formula	symmetry	method	magnetic moment per atom [μ_B/atom]
O4TaV	#65	DFT (PBE)	0.33
FeRu3Si2Zn2	#107	DFT (PBE)	0.27